Computed values

Calculations on francisite (BiCu3O2(SeO3)2Cl) with r²SCAN+D4 yield a net magnetization of 0.20 μB/atom.